Relaxed structures from a DFT study of interstitial B at the coincidence interface of RuAl(110) with O-terminated α-quartz SiO2(0001)

They can include metastable forms and reference structures, such as a clean host or a free molecule. Learned potentials proposed many of the starting structures, and made any amorphous part.

A slab (Al66BO72Ru66Si30, net moment 1.4 μB), relaxed in r2SCAN with the first 38 atoms held:
235
Lattice="0 8.4365 0 -14.9137 0 0 0 0 36.77" pbc="T T F"
Si -7.204 1.386 15.148
Si -12.244 1.448 15.185
Si -4.684 5.603 15.159
Si -9.737 5.685 15.162
Si -14.626 5.866 15.25
Si -2.287 1.564 15.309
O -5.94 1.934 15.997
O -3.353 5.96 16.013
O -13.342 0.714 16.137
O -10.944 1.733 16.104
O -10.786 4.905 16.141
O -5.75 5.009 16.231
O -13.321 6.007 16.181
O -8.534 6.11 16.173
O -8.107 0.61 16.287
O -1.005 1.626 16.315
O -3.445 1.168 16.419
O -0.766 5.387 16.441
Al -2.356 5.418 17.439
Al -5.171 1.172 17.478
Al -14.395 1.254 17.497
Ru -10.044 3.383 17.598
Ru -6.549 3.363 17.613
Al -11.093 0.989 17.743
Al -8.234 5.227 17.739
Al -11.251 5.661 17.727
Ru -9.485 7.542 17.656
Ru -12.856 7.611 17.681
Ru -3.693 7.573 17.708
Al -8.305 1.555 17.815
Ru -0.801 3.388 17.809
Al -14.129 5.356 17.78
Ru -6.838 7.683 17.772
Al -2.236 1.227 17.909
Ru -3.743 3.349 17.896
Al -5.337 5.646 17.859
Ru -0.823 7.485 17.901
Ru -12.723 3.238 17.984
O -13.851 2.838 6.516
O -3.94 2.79 6.52
O -1.364 6.989 6.505
O -8.907 2.72 6.586
O -11.407 6.955 6.597
O -6.419 6.984 6.592
O -14.807 1.983 7.496
O -4.861 2.014 7.595
O -12.311 6.102 7.625
O -2.321 6.218 7.552
O -9.785 1.904 7.669
O -7.321 6.194 7.673
Si -13.894 3.189 8.094
Si -8.885 3.176 8.137
Si -3.903 3.24 8.072
Si -6.386 7.439 8.143
Si -1.37 7.437 8.057
Si -11.424 7.354 8.165
O -2.024 0.366 8.549
O -9.603 4.503 8.648
O -4.53 4.609 8.582
O -12.162 0.229 8.693
O -7.047 0.357 8.651
O -14.597 4.505 8.655
O -2.671 2.877 9.045
O -12.681 2.799 9.082
O -7.62 2.885 9.1
O -10.179 7.028 9.141
O -5.139 7.108 9.112
O -0.158 7.074 9.058
Si -2.125 1.498 9.686
Si -14.579 5.692 9.74
Si -4.608 5.717 9.746
Si -12.166 1.428 9.769
Si -7.103 1.506 9.776
Si -9.632 5.644 9.784
O -10.679 1.66 10.346
O -13.098 5.897 10.349
O -0.686 1.807 10.356
O -8.163 5.869 10.413
O -3.164 5.987 10.425
O -5.652 1.749 10.45
O -3.145 0.978 10.831
O -8.156 1.051 10.916
O -5.642 5.191 10.875
O -13.168 1.052 10.992
O -10.643 5.183 10.966
O -0.664 5.326 10.961
Si -4.582 1.187 11.531
Si -9.639 1.252 11.516
Si -7.1 5.387 11.538
Si -14.644 1.339 11.579
Si -12.116 5.461 11.561
Si -2.138 5.508 11.582
O -5.074 8.215 12.142
O -0.335 0.001 12.245
O -7.546 3.987 12.212
O -2.606 4.081 12.176
O -10.072 8.3 12.213
O -12.646 4.135 12.306
O -9.653 2.457 12.591
O -12.093 6.668 12.632
O -4.419 2.253 12.74
O -14.619 2.487 12.719
O -7.03 6.535 12.671
O -2.111 6.602 12.781
Si -8.616 3.459 13.312
Si -3.534 3.455 13.337
Si -6.039 7.633 13.307
Si -11.106 7.739 13.321
Si -13.642 3.555 13.438
Si -1.216 7.783 13.425
O -6.902 0.408 13.913
O -11.974 0.524 13.895
O -4.506 4.581 13.928
O -9.375 4.741 13.912
O -14.522 4.74 14.098
O -2.161 0.431 14.164
O -7.92 2.687 14.529
O -5.181 6.995 14.503
O -10.321 7.053 14.541
O -12.827 2.853 14.633
O -2.597 2.951 14.567
O -0.221 7.22 14.565
Ru -12.733 1.352 19.648
Ru -6.719 1.247 19.7
Ru -3.725 5.444 19.715
Ru -9.724 5.492 19.736
Ru -0.832 5.544 19.742
Ru -0.733 1.232 19.794
Ru -9.74 1.259 19.775
Ru -3.823 1.292 19.783
Al -8.245 3.376 19.758
Al -5.325 3.401 19.847
Ru -12.7 5.442 19.76
Ru -6.782 5.499 19.776
Al -11.221 7.583 19.756
Al -5.237 7.584 19.806
Al -14.318 3.423 19.928
Al -11.106 3.403 19.909
Al -2.229 3.352 19.894
Al -14.139 7.593 19.859
Al -8.26 7.599 19.859
Al -2.348 7.638 19.886
Al -8.214 1.249 21.872
Al -14.186 1.265 21.914
Al -11.239 1.276 21.889
Al -5.288 1.276 21.912
Al -2.285 1.258 21.897
Ru -12.711 3.381 21.925
Ru -9.699 3.365 21.933
Ru -6.779 3.383 21.891
Ru -3.779 3.369 21.915
Al -14.219 5.492 21.893
Al -11.203 5.479 21.896
Al -8.258 5.504 21.9
Al -5.245 5.475 21.874
Al -2.293 5.492 21.916
Ru -12.693 7.592 21.898
Ru -9.744 7.602 21.911
Ru -6.738 7.588 21.928
Ru -3.793 7.596 21.934
Ru -0.783 7.593 21.922
Ru -0.794 3.374 21.969
Ru -12.717 1.243 24.024
Ru -9.723 1.276 24.013
Ru -6.759 1.265 24.022
Ru -3.772 1.259 24.018
Ru -0.791 1.262 24.016
Al -14.162 3.373 24.035
Al -11.237 3.374 24.023
Al -8.231 3.378 24.019
Al -5.288 3.371 23.996
Al -2.292 3.375 24.021
Ru -12.721 5.504 24.015
Ru -9.727 5.472 24.027
Ru -6.744 5.485 24.01
Ru -3.782 5.493 24.022
Ru -0.788 5.488 24.016
Al -14.225 7.593 24.03
Al -11.211 7.592 24.022
Al -8.254 7.59 24.044
Al -5.258 7.597 24.062
Al -2.275 7.591 24.05
Al -11.222 1.268 26.034
Al -11.233 5.481 26.035
Al -8.23 1.224 26.095
Al -2.281 1.248 26.119
Al -14.225 1.287 26.091
Al -5.258 1.258 26.129
Ru -6.843 3.374 26.142
Ru -3.795 3.376 26.075
Ru -0.751 3.376 26.096
Al -14.219 5.462 26.091
Al -8.22 5.526 26.091
Al -5.262 5.493 26.133
Al -2.282 5.502 26.12
Ru -9.686 3.377 26.242
Ru -12.768 7.594 26.246
Ru -9.832 7.591 26.237
Ru -6.736 7.595 26.172
Ru -3.749 7.593 26.196
Ru -0.728 7.592 26.227
Ru -12.629 3.373 26.253
Al -5.322 3.375 28.012
Al -2.261 3.374 27.977
Ru -9.781 1.196 28.135
Ru -12.674 1.34 28.143
Ru -12.676 5.409 28.145
Ru -9.78 5.554 28.131
Al -14.319 3.374 28.241
Al -8.158 7.594 28.222
Ru -0.792 1.239 28.264
Ru -6.753 1.271 28.282
Ru -6.753 5.481 28.283
Ru -0.791 5.509 28.266
Al -5.207 7.594 28.257
Al -2.288 7.593 28.278
Ru -3.763 1.35 28.396
Ru -8.384 3.374 28.426
Ru -3.764 5.398 28.398
Ru -10.951 3.377 28.499
Ru -14.064 7.593 28.456
Ru -11.477 7.592 28.47
B -3.774 3.374 29.862
Al -14.124 1.213 30.158
Al -8.36 1.418 30.167
Al -5.374 1.842 30.192
Al -2.139 1.879 30.169
Ru -12.731 3.374 30.222
Al -5.377 4.903 30.194
Al -2.138 4.865 30.169
Al -8.362 5.329 30.166
Al -14.123 5.535 30.16
Ru -9.657 7.592 30.209
Al -11.23 1.227 30.27
Al -11.229 5.52 30.27

A slab (Al66O72Ru66Si30, net moment 1.4 μB), relaxed in r2SCAN with the first 38 atoms held:
234
Lattice="0 8.4365 0 -14.9137 0 0 0 0 36.77" pbc="T T F"
Si -7.204 1.386 15.148
Si -12.244 1.448 15.185
Si -4.684 5.603 15.159
Si -9.737 5.685 15.162
Si -14.626 5.866 15.25
Si -2.287 1.564 15.309
O -5.94 1.934 15.997
O -3.353 5.96 16.013
O -13.342 0.714 16.137
O -10.944 1.733 16.104
O -10.786 4.905 16.141
O -5.75 5.009 16.231
O -13.321 6.007 16.181
O -8.534 6.11 16.173
O -8.107 0.61 16.287
O -1.005 1.626 16.315
O -3.445 1.168 16.419
O -0.766 5.387 16.441
Al -2.356 5.418 17.439
Al -5.171 1.172 17.478
Al -14.395 1.254 17.497
Ru -10.044 3.383 17.598
Ru -6.549 3.363 17.613
Al -11.093 0.989 17.743
Al -8.234 5.227 17.739
Al -11.251 5.661 17.727
Ru -9.485 7.542 17.656
Ru -12.856 7.611 17.681
Ru -3.693 7.573 17.708
Al -8.305 1.555 17.815
Ru -0.801 3.388 17.809
Al -14.129 5.356 17.78
Ru -6.838 7.683 17.772
Al -2.236 1.227 17.909
Ru -3.743 3.349 17.896
Al -5.337 5.646 17.859
Ru -0.823 7.485 17.901
Ru -12.723 3.238 17.984
O -13.853 2.835 6.518
O -3.941 2.789 6.521
O -1.363 6.99 6.505
O -8.908 2.719 6.587
O -11.406 6.957 6.597
O -6.419 6.985 6.592
O -14.808 1.982 7.5
O -4.863 2.014 7.597
O -12.31 6.104 7.623
O -2.321 6.219 7.551
O -9.786 1.904 7.67
O -7.321 6.195 7.673
Si -13.894 3.189 8.094
Si -8.886 3.176 8.138
Si -3.904 3.24 8.073
Si -6.386 7.44 8.143
Si -1.371 7.438 8.057
Si -11.424 7.355 8.165
O -2.025 0.367 8.55
O -9.603 4.503 8.648
O -4.53 4.61 8.582
O -12.162 0.23 8.694
O -7.047 0.358 8.651
O -14.596 4.507 8.653
O -2.672 2.877 9.046
O -12.681 2.8 9.083
O -7.621 2.885 9.102
O -10.18 7.029 9.142
O -5.139 7.109 9.113
O -0.159 7.075 9.059
Si -2.126 1.498 9.686
Si -14.579 5.693 9.739
Si -4.608 5.717 9.746
Si -12.166 1.429 9.769
Si -7.103 1.507 9.777
Si -9.633 5.645 9.784
O -10.679 1.66 10.346
O -13.099 5.897 10.349
O -0.686 1.808 10.357
O -8.163 5.87 10.413
O -3.164 5.987 10.425
O -5.652 1.75 10.451
O -3.146 0.978 10.831
O -8.157 1.051 10.916
O -5.643 5.191 10.875
O -13.168 1.053 10.992
O -10.644 5.183 10.966
O -0.664 5.325 10.96
Si -4.582 1.187 11.531
Si -9.64 1.251 11.516
Si -7.1 5.387 11.538
Si -14.645 1.339 11.579
Si -12.116 5.461 11.561
Si -2.138 5.507 11.582
O -5.074 8.215 12.142
O -0.335 0.001 12.245
O -7.547 3.987 12.211
O -2.606 4.08 12.176
O -10.073 8.299 12.213
O -12.647 4.135 12.305
O -9.653 2.456 12.591
O -12.094 6.667 12.632
O -4.42 2.252 12.741
O -14.619 2.486 12.72
O -7.03 6.534 12.672
O -2.111 6.602 12.781
Si -8.616 3.459 13.312
Si -3.534 3.455 13.337
Si -6.039 7.633 13.307
Si -11.106 7.738 13.321
Si -13.642 3.555 13.438
Si -1.216 7.782 13.425
O -6.903 0.408 13.913
O -11.974 0.524 13.895
O -4.506 4.581 13.928
O -9.375 4.741 13.912
O -14.522 4.741 14.098
O -2.161 0.431 14.164
O -7.919 2.687 14.529
O -5.181 6.995 14.503
O -10.321 7.054 14.541
O -12.827 2.854 14.633
O -2.597 2.951 14.567
O -0.221 7.22 14.566
Ru -12.733 1.352 19.649
Ru -6.72 1.248 19.7
Ru -3.725 5.444 19.715
Ru -9.725 5.492 19.737
Ru -0.831 5.544 19.742
Ru -0.732 1.233 19.795
Ru -9.741 1.259 19.776
Ru -3.822 1.292 19.784
Al -8.246 3.376 19.758
Al -5.325 3.402 19.846
Ru -12.699 5.443 19.761
Ru -6.783 5.499 19.776
Al -11.221 7.583 19.756
Al -5.239 7.585 19.803
Al -14.317 3.423 19.928
Al -11.107 3.403 19.912
Al -2.229 3.353 19.893
Al -14.137 7.593 19.858
Al -8.262 7.599 19.858
Al -2.347 7.638 19.883
Al -14.185 1.266 21.916
Al -11.239 1.277 21.892
Al -8.216 1.25 21.872
Al -5.291 1.275 21.91
Al -2.281 1.258 21.895
Ru -12.713 3.381 21.928
Ru -9.7 3.366 21.937
Ru -6.778 3.383 21.89
Ru -3.778 3.369 21.916
Al -14.218 5.491 21.895
Al -11.204 5.479 21.901
Al -8.261 5.503 21.9
Al -5.247 5.476 21.873
Al -2.289 5.492 21.915
Ru -12.693 7.592 21.9
Ru -9.746 7.603 21.912
Ru -6.741 7.587 21.924
Ru -3.793 7.596 21.926
Ru -0.78 7.594 21.917
Ru -0.792 3.374 21.968
Ru -12.717 1.243 24.029
Ru -9.722 1.276 24.019
Ru -6.761 1.263 24.02
Ru -3.772 1.265 24.009
Ru -0.789 1.261 24.018
Al -14.169 3.373 24.043
Al -11.239 3.374 24.021
Al -8.224 3.378 24.022
Al -5.295 3.372 23.994
Al -2.281 3.376 24.02
Ru -12.723 5.504 24.021
Ru -9.725 5.473 24.033
Ru -6.748 5.489 24.008
Ru -3.781 5.488 24.013
Ru -0.786 5.488 24.019
Al -14.224 7.593 24.029
Al -11.21 7.592 24.029
Al -8.257 7.591 24.045
Al -5.26 7.597 24.048
Al -2.272 7.591 24.033
Al -11.221 1.267 26.043
Al -11.232 5.483 26.043
Al -8.224 1.23 26.105
Al -2.281 1.249 26.118
Al -14.23 1.288 26.102
Al -5.26 1.257 26.121
Ru -3.793 3.376 26.055
Ru -0.763 3.376 26.119
Al -14.225 5.461 26.102
Al -8.213 5.52 26.102
Al -5.264 5.494 26.124
Al -2.282 5.501 26.118
Ru -3.746 7.593 26.145
Ru -9.687 3.377 26.22
Ru -6.83 3.375 26.158
Ru -12.774 7.594 26.244
Ru -6.736 7.595 26.164
Ru -0.738 7.592 26.218
Ru -12.629 3.373 26.252
Ru -9.824 7.591 26.253
Al -5.25 3.375 28.017
Al -2.322 3.375 27.996
Ru -9.773 1.19 28.144
Ru -12.676 1.335 28.145
Ru -12.678 5.414 28.147
Ru -9.773 5.558 28.139
Al -14.322 3.374 28.244
Al -8.123 7.593 28.243
Al -5.221 7.594 28.246
Ru -6.735 1.298 28.285
Ru -3.771 1.276 28.337
Ru -0.81 1.251 28.276
Ru -6.734 5.452 28.288
Ru -3.771 5.474 28.338
Ru -0.81 5.498 28.278
Al -2.281 7.593 28.271
Ru -8.399 3.374 28.412
Ru -10.961 3.376 28.47
Ru -14.083 7.593 28.452
Ru -11.49 7.592 28.48
Al -14.136 1.22 30.152
Al -8.321 1.382 30.161
Al -5.271 1.925 30.226
Al -2.259 1.918 30.195
Ru -12.737 3.372 30.215
Al -5.269 4.819 30.227
Al -2.26 4.829 30.195
Al -8.325 5.364 30.158
Al -14.136 5.523 30.152
Ru -9.673 7.592 30.207
Al -11.222 1.255 30.269
Al -11.221 5.491 30.269

A slab (Al66BO72Ru66Si30, net moment 1.4 μB), relaxed in r2SCAN with the first 38 atoms held:
235
Lattice="0 8.4365 0 -14.9137 0 0 0 0 36.77" pbc="T T F"
Si -7.204 1.386 15.148
Si -12.244 1.448 15.185
Si -4.684 5.603 15.159
Si -9.737 5.685 15.162
Si -14.626 5.866 15.25
Si -2.287 1.564 15.309
O -5.94 1.934 15.997
O -3.353 5.96 16.013
O -13.342 0.714 16.137
O -10.944 1.733 16.104
O -10.786 4.905 16.141
O -5.75 5.009 16.231
O -13.321 6.007 16.181
O -8.534 6.11 16.173
O -8.107 0.61 16.287
O -1.005 1.626 16.315
O -3.445 1.168 16.419
O -0.766 5.387 16.441
Al -2.356 5.418 17.439
Al -5.171 1.172 17.478
Al -14.395 1.254 17.497
Ru -10.044 3.383 17.598
Ru -6.549 3.363 17.613
Al -11.093 0.989 17.743
Al -8.234 5.227 17.739
Al -11.251 5.661 17.727
Ru -9.485 7.542 17.656
Ru -12.856 7.611 17.681
Ru -3.693 7.573 17.708
Al -8.305 1.555 17.815
Ru -0.801 3.388 17.809
Al -14.129 5.356 17.78
Ru -6.838 7.683 17.772
Al -2.236 1.227 17.909
Ru -3.743 3.349 17.896
Al -5.337 5.646 17.859
Ru -0.823 7.485 17.901
Ru -12.723 3.238 17.984
O -13.852 2.838 6.516
O -3.94 2.79 6.52
O -1.364 6.989 6.505
O -8.907 2.719 6.586
O -11.407 6.955 6.597
O -6.419 6.984 6.592
O -14.808 1.983 7.496
O -4.861 2.014 7.595
O -12.311 6.102 7.625
O -2.321 6.217 7.551
O -9.784 1.904 7.669
O -7.321 6.194 7.673
Si -13.895 3.189 8.093
Si -8.885 3.176 8.137
Si -3.903 3.24 8.072
Si -6.386 7.44 8.143
Si -1.371 7.437 8.057
Si -11.424 7.354 8.165
O -2.025 0.366 8.55
O -9.603 4.502 8.648
O -4.53 4.609 8.582
O -12.162 0.229 8.693
O -7.047 0.357 8.651
O -14.597 4.506 8.654
O -2.671 2.877 9.045
O -12.682 2.799 9.082
O -7.62 2.885 9.1
O -10.179 7.028 9.141
O -5.139 7.108 9.113
O -0.158 7.074 9.058
Si -2.125 1.498 9.686
Si -14.579 5.692 9.74
Si -4.608 5.717 9.746
Si -12.166 1.429 9.768
Si -7.102 1.507 9.776
Si -9.632 5.644 9.783
O -10.678 1.66 10.345
O -13.098 5.897 10.348
O -0.685 1.807 10.356
O -8.163 5.87 10.413
O -3.164 5.987 10.425
O -5.651 1.75 10.45
O -3.145 0.979 10.832
O -8.156 1.052 10.916
O -5.642 5.191 10.875
O -13.168 1.052 10.991
O -10.643 5.183 10.965
O -0.664 5.325 10.961
Si -4.582 1.188 11.531
Si -9.64 1.252 11.515
Si -7.1 5.386 11.537
Si -14.644 1.339 11.578
Si -12.116 5.461 11.56
Si -2.138 5.507 11.582
O -5.074 8.215 12.142
O -0.335 0.001 12.245
O -7.546 3.987 12.211
O -2.606 4.081 12.177
O -10.072 8.3 12.212
O -12.646 4.135 12.306
O -9.653 2.457 12.591
O -12.093 6.668 12.632
O -4.42 2.252 12.741
O -14.619 2.487 12.718
O -7.03 6.534 12.671
O -2.111 6.602 12.781
Si -8.616 3.459 13.312
Si -3.534 3.455 13.337
Si -6.039 7.633 13.307
Si -11.106 7.739 13.32
Si -13.642 3.555 13.438
Si -1.216 7.783 13.425
O -6.902 0.408 13.913
O -11.974 0.524 13.894
O -4.506 4.581 13.928
O -9.375 4.741 13.912
O -14.522 4.74 14.098
O -2.16 0.432 14.163
O -7.92 2.687 14.528
O -5.181 6.995 14.502
O -10.32 7.053 14.541
O -12.827 2.853 14.633
O -2.597 2.951 14.568
O -0.221 7.22 14.566
Ru -12.734 1.354 19.647
Ru -6.716 1.248 19.701
Ru -3.725 5.44 19.713
Ru -9.723 5.49 19.733
Ru -0.832 5.541 19.743
Al -11.22 7.582 19.75
Ru -0.735 1.232 19.797
Ru -9.739 1.26 19.774
Ru -3.824 1.293 19.783
Al -8.239 3.375 19.763
Ru -12.701 5.439 19.757
Ru -6.78 5.498 19.776
Al -5.237 7.583 19.804
Al -14.323 3.421 19.934
Al -11.104 3.401 19.914
Al -5.325 3.401 19.855
Al -2.229 3.35 19.902
Al -14.14 7.593 19.853
Al -8.259 7.599 19.857
Al -2.348 7.637 19.882
Al -8.208 1.25 21.87
Al -14.19 1.265 21.914
Al -11.238 1.28 21.882
Al -5.283 1.277 21.919
Al -2.289 1.256 21.902
Ru -12.717 3.38 21.928
Ru -9.689 3.366 21.939
Ru -6.77 3.382 21.908
Ru -3.776 3.368 21.935
Al -14.222 5.49 21.888
Al -11.203 5.476 21.884
Al -8.252 5.504 21.893
Al -5.241 5.476 21.875
Al -2.295 5.491 21.914
Ru -12.691 7.592 21.888
Ru -9.747 7.603 21.903
Ru -6.738 7.589 21.919
Ru -3.791 7.595 21.927
Ru -0.781 7.592 21.911
Ru -0.802 3.371 21.986
Ru -12.717 1.248 24.014
Ru -9.72 1.281 24.003
Ru -6.754 1.267 24.023
Ru -3.768 1.264 24.034
Ru -0.795 1.262 24.02
Al -11.232 3.372 24.015
Al -5.268 3.371 24.049
Ru -12.718 5.496 23.997
Ru -9.726 5.469 24.007
Ru -6.74 5.483 24.001
Ru -3.778 5.484 24.025
Ru -0.79 5.482 24.011
Al -14.213 7.591 24.005
Al -11.21 7.594 24.014
Al -8.264 7.592 24.018
Al -5.262 7.597 24.04
Al -2.27 7.59 24.026
Al -14.186 3.37 24.065
Al -8.205 3.378 24.053
Al -2.308 3.373 24.076
Al -11.217 1.262 26.022
Al -11.226 5.486 26.011
Al -8.235 1.244 26.078
Al -14.224 1.3 26.082
Al -5.255 1.28 26.128
Al -2.287 1.265 26.142
Al -14.209 5.442 26.059
Al -8.236 5.512 26.055
Al -5.257 5.477 26.117
Al -2.277 5.483 26.115
Ru -6.775 7.588 26.132
Ru -3.751 7.586 26.139
Ru -12.616 3.368 26.23
Ru -9.683 3.378 26.241
Ru -6.8 3.391 26.23
Ru -3.794 3.39 26.204
Ru -0.803 3.369 26.17
Ru -12.764 7.593 26.221
Ru -9.822 7.593 26.234
Ru -0.707 7.592 26.171
Ru -9.778 1.204 28.128
Ru -12.663 1.333 28.124
Ru -12.664 5.413 28.11
Ru -9.78 5.56 28.113
Al -5.284 7.631 28.086
Al -2.232 7.579 28.118
Ru -6.778 1.304 28.244
Al -14.279 3.363 28.216
Ru -0.746 5.482 28.221
Al -8.156 7.601 28.233
Ru -0.769 1.244 28.271
Al -5.262 3.363 28.287
Al -2.306 3.368 28.252
Ru -6.729 5.468 28.289
Ru -3.78 1.228 28.4
Ru -14.057 7.59 28.416
Ru -10.968 3.38 28.479
Ru -8.394 3.384 28.464
Ru -3.78 5.528 28.458
Ru -11.481 7.591 28.469
B -5.39 5.9 29.624
Al -8.366 5.394 30.15
Al -14.058 5.622 30.149
Al -5.453 0.948 30.201
Al -2.166 0.934 30.197
Al -14.077 1.12 30.159
Al -8.353 1.342 30.158
Ru -12.767 3.366 30.202
Al -1.952 5.746 30.229
Ru -9.701 7.58 30.214
Al -11.22 1.266 30.261
Al -11.224 5.472 30.254
Al -3.955 7.3 30.633

A slab (Al66O72Ru66Si30, net moment 1.6 μB), relaxed in r2SCAN with the first 38 atoms held:
234
Lattice="0 8.4365 0 -14.9137 0 0 0 0 36.77" pbc="T T F"
Si -7.204 1.386 15.148
Si -12.244 1.448 15.185
Si -4.684 5.603 15.159
Si -9.737 5.685 15.162
Si -14.626 5.866 15.25
Si -2.287 1.564 15.309
O -5.94 1.934 15.997
O -3.353 5.96 16.013
O -13.342 0.714 16.137
O -10.944 1.733 16.104
O -10.786 4.905 16.141
O -5.75 5.009 16.231
O -13.321 6.007 16.181
O -8.534 6.11 16.173
O -8.107 0.61 16.287
O -1.005 1.626 16.315
O -3.445 1.168 16.419
O -0.766 5.387 16.441
Al -2.356 5.418 17.439
Al -5.171 1.172 17.478
Al -14.395 1.254 17.497
Ru -10.044 3.383 17.598
Ru -6.549 3.363 17.613
Al -11.093 0.989 17.743
Al -8.234 5.227 17.739
Al -11.251 5.661 17.727
Ru -9.485 7.542 17.656
Ru -12.856 7.611 17.681
Ru -3.693 7.573 17.708
Al -8.305 1.555 17.815
Ru -0.801 3.388 17.809
Al -14.129 5.356 17.78
Ru -6.838 7.683 17.772
Al -2.236 1.227 17.909
Ru -3.743 3.349 17.896
Al -5.337 5.646 17.859
Ru -0.823 7.485 17.901
Ru -12.723 3.238 17.984
O -13.851 2.838 6.516
O -3.941 2.79 6.52
O -1.363 6.988 6.505
O -8.907 2.72 6.585
O -11.406 6.955 6.597
O -6.419 6.984 6.592
O -14.807 1.982 7.496
O -4.861 2.013 7.596
O -12.31 6.102 7.625
O -2.321 6.217 7.552
O -9.784 1.904 7.668
O -7.321 6.193 7.673
Si -13.894 3.189 8.094
Si -8.885 3.176 8.137
Si -3.903 3.239 8.072
Si -6.386 7.439 8.143
Si -1.37 7.437 8.057
Si -11.424 7.354 8.165
O -2.024 0.365 8.549
O -9.603 4.502 8.649
O -4.529 4.609 8.583
O -12.161 0.228 8.693
O -7.047 0.356 8.652
O -14.597 4.505 8.655
O -2.67 2.876 9.045
O -12.681 2.799 9.082
O -7.619 2.884 9.1
O -10.178 7.028 9.141
O -5.139 7.108 9.112
O -0.157 7.074 9.058
Si -2.125 1.498 9.686
Si -14.579 5.692 9.74
Si -4.607 5.716 9.746
Si -12.165 1.428 9.768
Si -7.102 1.506 9.776
Si -9.631 5.644 9.784
O -10.678 1.66 10.346
O -13.098 5.896 10.348
O -5.651 1.749 10.45
O -0.685 1.807 10.356
O -8.162 5.869 10.413
O -3.163 5.987 10.425
O -3.144 0.978 10.831
O -8.156 1.052 10.916
O -5.641 5.191 10.875
O -13.167 1.052 10.991
O -10.642 5.183 10.966
O -0.663 5.326 10.961
Si -4.581 1.187 11.531
Si -9.639 1.252 11.516
Si -7.1 5.386 11.538
Si -14.644 1.339 11.578
Si -12.115 5.462 11.561
Si -2.138 5.508 11.582
O -5.073 8.215 12.142
O -0.334 0.001 12.245
O -7.546 3.987 12.212
O -2.606 4.081 12.176
O -10.071 8.3 12.213
O -12.645 4.136 12.307
O -9.653 2.457 12.591
O -12.093 6.669 12.631
O -4.419 2.253 12.74
O -14.618 2.488 12.718
O -7.03 6.535 12.671
O -2.111 6.603 12.781
Si -8.616 3.459 13.312
Si -3.534 3.455 13.337
Si -6.039 7.633 13.307
Si -11.106 7.739 13.32
Si -13.642 3.555 13.438
Si -1.216 7.783 13.425
O -6.902 0.408 13.913
O -11.974 0.524 13.894
O -4.506 4.581 13.928
O -9.375 4.741 13.912
O -14.522 4.74 14.098
O -2.161 0.431 14.164
O -7.92 2.687 14.529
O -5.181 6.995 14.502
O -10.321 7.053 14.541
O -12.828 2.853 14.633
O -2.597 2.951 14.567
O -0.221 7.22 14.566
Ru -12.734 1.354 19.647
Ru -6.718 1.25 19.702
Ru -3.725 5.442 19.714
Ru -9.724 5.49 19.734
Ru -0.831 5.541 19.744
Ru -0.734 1.232 19.796
Ru -9.74 1.26 19.774
Ru -3.823 1.293 19.784
Al -8.242 3.376 19.762
Ru -12.7 5.44 19.76
Ru -6.78 5.497 19.777
Al -11.22 7.582 19.751
Al -5.238 7.584 19.802
Al -14.321 3.422 19.934
Al -11.105 3.402 19.915
Al -5.324 3.402 19.852
Al -2.23 3.351 19.899
Al -14.139 7.592 19.854
Al -8.258 7.599 19.855
Al -2.347 7.637 19.881
Al -8.209 1.25 21.868
Al -14.185 1.265 21.913
Al -11.241 1.279 21.884
Al -5.284 1.275 21.914
Al -2.286 1.257 21.898
Ru -12.716 3.382 21.93
Ru -9.69 3.364 21.94
Ru -6.771 3.385 21.906
Ru -3.777 3.369 21.93
Al -14.225 5.49 21.894
Al -11.196 5.476 21.894
Al -8.258 5.504 21.895
Al -5.241 5.476 21.874
Al -2.29 5.49 21.914
Ru -12.691 7.59 21.891
Ru -9.746 7.604 21.904
Ru -6.739 7.587 21.919
Ru -3.79 7.595 21.924
Ru -0.78 7.593 21.911
Ru -0.8 3.371 21.983
Ru -12.717 1.249 24.02
Ru -9.722 1.283 24.003
Ru -6.755 1.272 24.019
Ru -3.768 1.265 24.022
Ru -0.79 1.264 24.015
Al -11.232 3.375 24.019
Al -5.27 3.373 24.039
Ru -12.718 5.496 24.001
Ru -9.716 5.469 24.027
Ru -6.743 5.484 24.005
Ru -3.775 5.486 24.021
Ru -0.797 5.483 24.022
Al -14.213 7.589 24.004
Al -11.207 7.592 24.014
Al -8.266 7.593 24.02
Al -5.264 7.598 24.03
Al -2.266 7.592 24.022
Al -14.186 3.373 24.067
Al -8.206 3.379 24.052
Al -2.303 3.372 24.067
Al -11.211 1.261 26.027
Al -11.231 5.485 26.018
Al -8.237 1.243 26.077
Al -14.232 1.296 26.09
Al -5.257 1.279 26.119
Al -2.277 1.264 26.13
Al -14.209 5.442 26.063
Al -8.202 5.513 26.109
Al -5.256 5.481 26.11
Ru -6.769 7.602 26.115
Ru -3.752 7.598 26.113
Ru -12.618 3.365 26.24
Ru -9.679 3.38 26.24
Ru -6.8 3.384 26.216
Ru -3.795 3.375 26.169
Ru -0.806 3.372 26.167
Al -2.308 5.48 26.151
Ru -12.763 7.596 26.213
Ru -9.82 7.587 26.238
Ru -0.71 7.586 26.172
Ru -9.768 1.203 28.128
Ru -12.664 1.338 28.126
Ru -12.673 5.411 28.119
Ru -9.799 5.557 28.121
Al -5.27 7.601 28.083
Al -2.259 7.557 28.101
Ru -6.769 1.295 28.231
Al -14.298 3.356 28.227
Al -2.326 3.39 28.243
Ru -6.705 5.461 28.247
Ru -0.746 5.483 28.217
Al -8.133 7.577 28.235
Ru -3.769 1.244 28.346
Ru -0.791 1.235 28.276
Al -5.261 3.364 28.286
Ru -8.366 3.395 28.446
Ru -3.825 5.529 28.404
Ru -14.05 7.596 28.409
Ru -10.954 3.38 28.488
Ru -11.484 7.595 28.462
Al -8.329 1.33 30.144
Al -8.342 5.404 30.119
Al -14.094 5.601 30.146
Al -2.225 0.804 30.199
Al -5.418 0.904 30.191
Al -14.099 1.137 30.151
Ru -12.761 3.364 30.197
Al -2.047 5.733 30.179
Ru -9.695 7.579 30.203
Al -11.219 1.253 30.26
Al -11.239 5.491 30.261
Al -4.132 7.152 30.485
